First-principles data

At the DFT-PBEsol level, a S substitutional on N in aluminum nitride (charge state +1) shows a S-Al bond length (3 nearest Al atoms) of 2.20 Å, a harmonic sulfur–aluminum stretch constant for the 3 closest aluminum atoms of 10.1 eV/Å², a S–Al distance (4th nearest Al atom) of 2.26 Å and a S–Al stretching force constant for the 4th nearest Al atom of 6.9 eV/Å².